* Ge4Se3S (P-1), As atom occupying a Se lattice site (AsSe), an ordered alloy, on the 2i site with 3 Ge neighbours at a mean 2.57 Å: DFT-HSE06 dNN(As–Ge) at q = 0 2.51 Å, As displacement from the ideal lattice site, charge state 0 0.19 Å, dNN(As–Ge) at q = -1 2.52 Å, As displacement from the ideal lattice site, charge state -1 0.15 Å